PET-OMat-S (machine-learned potential) gives intermetallic Co₇In in Fm3̄m, cubic a bulk elastic modulus of 168 GPa.

PET-OMat-S+D3(BJ) (machine-learned potential) predicts that ordered WS₁.₅Te₀.₅ in P3m1, trigonal has a V/N of 19 A^3/atom.